DFT results

amorphous InGaZnO4 (cooled at 3 K/ps), O atom (bonded to 2 In and 1 Zn; 2.97 Å from the defect) at an O vacancy (charge 0; the missing O was bonded to 2 Ga and 1 Zn; nearest metals Ga at 1.4 Å, Zn at 1.4 Å, Ga at 2.1 Å, Zn at 3.5 Å and Zn at 3.6 Å) by LAK on r2SCAN geometries (remark: such values missed their lab check; a learned potential made the glass) -> C_Q (e²qQ/h) of ¹⁷O 5.66 MHz